Computed values

Ag$_2$CuAsO$_4$ [P1, triclinic], Cl$_{O}$ defect (site 3 of 4), on 1 of 16 sublattice sites by HSE06 (remark: doubtful: it includes the strain energy of another functional's geometry) => energy of substitution 0.74 eV
Ta5Ni4P4 [P-1], Co substituting for Ni, 1 in 8 by PET-OMat-S (machine-learned potential) => energy of substitution 0.10 eV
HfNi$_2$Si$_2$ [I4/mmm, tetragonal], Sb$_{Ni}$ defect, on 1 of 10 sublattice sites by MACE-MPA-0 (machine-learned potential) => energy of substitution 3.79 eV
Cu$_2$O [Pn$\bar{3}$m, cubic], In$_{Cu}$ defect, on 1 of 32 sublattice sites by vdW-DF-cx (remark: doubtful: it includes the strain energy of another functional's geometry) => energy of substitution 0.00 eV
ordered PbS$_{0.75}$Se$_{0.25}$ [Cmmm, orthorhombic], Bi$_{Pb}$ defect (next to 5 S and 1 Se), on 1 of 16 sublattice sites by PBEsol => energy of substitution 0.76 eV
ordered Ge$_{0.75}$Si$_{0.25}$C [Pm, monoclinic], Sn$_{Si}$ defect, on 1 of 4 sublattice sites by HSE06 => energy of substitution 0.96 eV
V5MoSi2 [P-4m2], Fe substituting for V (site 1 of 2), 1 in 20 by SevenNet-l3i5 (machine-learned potential) => energy of substitution -0.11 eV
RbPt2S3 [R-3m], Ag substituting for Pt (6-fold site), 1 in 8 by PBEsol => energy of substitution 2.07 eV
Y$_6$ZnTe$_3$S$_2$ [C2/m, monoclinic], I$_{Te}$ defect (site 1 of 2), on 1 of 9 sublattice sites by HSE06 => energy of substitution 1.19 eV
Ta$_3$W$_3$B$_4$ [Cm, monoclinic], N$_{B}$ defect (site 1 of 3), on 1 of 12 sublattice sites by r2SCAN => energy of substitution 2.18 eV
clinoenstatite-type MgGeO$_3$, B$_{Ge}$ defect, on 1 of 8 sublattice sites by optB86b-vdW (remark: doubtful: it includes the strain energy of another functional's geometry) => energy of substitution 0.34 eV
Ta$_3$Ti$_2$VC$_6$ [P$\bar{1}$, triclinic], Nb$_{Ta}$ defect (site 2 of 2), on 1 of 6 sublattice sites by r²SCAN+rVV10+SOC (remark: doubtful: it includes the strain energy of another functional's geometry) => energy of substitution 0.17 eV
CuBiO$_2$ [Immm, orthorhombic], H$_{O}$ defect, on 1 of 16 sublattice sites by r2SCAN => energy of substitution 3.47 eV
SnPtS$_3$Te [Cm, monoclinic], P$_{Te}$ defect (site 1 of 2), on 1 of 4 sublattice sites by PET-OMAD-S (machine-learned potential) (remark: doubtful: it includes the strain energy of another functional's geometry) => energy of substitution 0.46 eV
La$_2$Ni$_2$GeSi [P4mm, tetragonal], In$_{Si}$ defect, on 1 of 4 sublattice sites by vdW-DF-cx (remark: doubtful: it includes the strain energy of another functional's geometry) => energy of substitution 0.97 eV
hexagonal Ta$_2$N [P$\bar{3}$1m, trigonal], Ru$_{Ta}$ defect, on 1 of 18 sublattice sites by PET-OMat-S (machine-learned potential) => energy of substitution 1.99 eV